Calculated properties

In5Al2GaTe8 (space group #5); r2SCAN0 (remark: doubtful: it includes the strain energy of another functional's geometry); energy of mixing ΔE_mix (reference states: In5Ga3Te8 and In5Al3Te8, both in space group C2): -37.24 meV atom⁻¹